{"formula": "RhRb₅TeO₂", "sg": "P4/mmm", "xc": "BEEF-vdW", "formation energy [eV/atom]": -1.03}
{"formula": "Re₂Pt₂Se₅Te₃", "sg": "P3m1", "xc": "r2SCAN+D3(BJ)", "remark": "doubtful: it includes the strain energy of another functional's geometry", "formation energy [eV/atom]": 0.01}
{"formula": "Ba2LaBiO6", "sg": "R-3", "xc": "hybrid DFT (HSE06)", "formation energy [eV/atom]": -2.46}
{"formula": "Hf3S5Se", "sg": "R3", "xc": "rMS-RPBEl", "remark": "doubtful: it includes the strain energy of another functional's geometry", "formation energy [eV/atom]": -1.47}
{"formula": "Cu₂HPS₄", "sg": "P1", "xc": "DFT (r2SCAN)", "remark": "doubtful: it includes the strain energy of another functional's geometry", "formation energy [eV/atom]": -0.31}
{"formula": "Mn5Au3", "sg": "P4/mmm", "xc": "MS1", "remark": "not the ground state; doubtful: it includes the strain energy of another functional's geometry", "formation energy [eV/atom]": -0.08}
{"formula": "Zn₆Mg₂Cs₂As₃P₃", "sg": "C2", "case": "C2 site ordering, fraction of unlike pairs = 67%", "xc": "DFT-PBEsol", "formation energy [eV/atom]": -0.38}
{"formula": "Sn₄CoNi", "sg": "I422", "xc": "PET-OMat-S (machine-learned potential)", "formation energy [eV/atom]": -0.11}
{"formula": "CFN", "sg": "Pmmn", "xc": "rVV10", "formation energy [eV/atom]": -0.12}
{"formula": "GaMn₂VO₆", "sg": "R3", "xc": "DFT (r2SCAN)", "formation energy [eV/atom]": -2.23}
{"formula": "Rh₅Ru₅Cr₂", "sg": "P4mm", "case": "P4mm site ordering, fraction of unlike pairs = 62%", "xc": "SevenNet-0 (machine-learned potential)", "formation energy [eV/atom]": 0.07}
{"formula": "CeZnPb", "sg": "P63/mmc", "xc": "hybrid DFT (HSE06)", "remark": "doubtful: it includes the strain energy of another functional's geometry", "formation energy [eV/atom]": -0.43}
{"formula": "SnCu₄O₅", "sg": "I4/m", "xc": "DFT-PBEsol", "formation energy [eV/atom]": -0.73}
{"formula": "RbSrSb", "sg": "P63/mmc", "xc": "DFT (r2SCAN)", "formation energy [eV/atom]": -0.93}
{"formula": "zinc-blende HgS", "xc": "DFT-PBEsol", "formation energy [eV/atom]": -0.18, "experiment": "formation enthalpy = -54 kJ/mol (black, cubic, 298 K)"}
{"formula": "Zn₂Pt₃Fe", "sg": "P4/mmm", "xc": "DFT (LDA)", "remark": "doubtful: it includes the strain energy of another functional's geometry", "formation energy [eV/atom]": -0.32}